DFT results

Compound, System, Method, Remark, Result
reaction CoCp(CO)2* → Co(cyclo[CCHCHCHCH])(CO)2* + H* on Co(0001), -, r2SCAN+rVV10//rev-vdW-DF2, "the same calculation in rev-vdW-DF2 missed its lab check; its magnetic state may differ from rev-vdW-DF2's; a lower path, on which other bonds change too, may exist", activation barrier from the adsorbed reactant 0.93 eV; energy of the transition state relative to the gas-phase reactant -1.78 eV
"Ge(100)(2×1)-Cl, one Cl atop each dimer atom", "etch step (*Ge)GeCl3 + *Ge-Cl → *Ge-*Ge + GeCl4(g), where the two that stay were already bonded before the step (GeCl4 leaving, with a neighbour's Cl; once the site has reacted with 2 HCl), 1.28 nm² supercell", rev-vdW-DF2//r2SCAN+rVV10, r2SCAN+rVV10 missed its lab check on desorption; includes the strain of a crowded layer, reaction energy (to the separated products) 0.74 eV; desorption energy of the gaseous product 0.17 eV
"CH3 on Ni-terminated δ-Ni2Si(100), indexed with b < a < c", -, rev-vdW-DF2, -, zero-point energy change on adsorption 0.15 eV; net Bader charge on the adsorbate -0.57 e; work function change on adsorption (one adsorbate per 1.05 nm²) -0.28 eV; highest harmonic wavenumber of the adsorbate 3043 cm-1
gaseous SI2, name: sulfur diiodide, ωB97M-V without VV10//ωB97X-D3(BJ), not checked against measurements, mean static electronic polarizability 13.8 Å³
"SiO2(101) (α-cristobalite, 4.9 Si-H/nm²)", "(dimethylamino)trimethylsilane adsorbed, surface cell area 1.63 nm²", transition-state theory on HSE06-D3(BJ)//r2SCAN+rVV10, not checked against measurements, log10 of the rate constant of molecular desorption in s⁻¹ (150 °C) 12.0; log10 of the rate constant of molecular desorption in s⁻¹ (250 °C) 13.0
Ca-Ta co-doped wurtzite GaN with 16.7% Ca and 8.33% Ta on the cation sites, "unstressed single-domain crystal, disorder represented by a single Ga36Ca8Ta4N48 quasirandom cell", r2SCAN+rVV10, not checked against measurements, elastic constant C11 262 GPa; elastic constant C12 123 GPa; elastic constant C13 107 GPa; elastic constant C33 252 GPa; elastic constant C44 66 GPa
the complex stacking fault on (1 1 1) with displacement vector 1/6[1 1 -2] in L12 Al3Lu, -, r2SCAN, -, "radius of the largest interstitial hole, to the nearest nucleus 2.08 Å"
the aqueous cleavage of the Si-N bond of SiF3-N(SiH3)2 (a cluster model of silicon nitride) by water (helped by F⁻), "3 further explicit waters, etchant at 1 mol/L, associative path", r2SCAN-D4/SMD//B3LYP-D4, this method missed its lab check, "Gibbs energy of the reactant complex relative to the separated reactants (25 °C) 34.2 kJ/mol; Gibbs energy of the first intermediate relative to the separated reactants (adduct, 25 °C) -34.6 kJ/mol; Gibbs energy of the second transition state relative to the separated reactants (Si-O forms, 25 °C) -15.2 kJ/mol; Gibbs energy of the second intermediate relative to the separated reactants (adduct, 25 °C) -25.1 kJ/mol; Gibbs energy of the third intermediate relative to the separated reactants (adduct, 25 °C) 9.5 kJ/mol; Gibbs energy of the fourth transition state relative to the separated reactants (Si-F breaks and H transfer, 25 °C) 20.5 kJ/mol"